formula	case	functional	net atoms-in-molecules (AIM) charge of the adsorbate [e]	ΔΦ_ads [eV]	largest harmonic frequency of the adsorbed species [1/cm]
HCOO on Ru(10-15) in the presence of preadsorbed Cp (1.8 × 10¹⁴ cm⁻²)	1.69 nm² of surface per periodic cell	rev-vdW-DF2	-0.64	-0.09	2938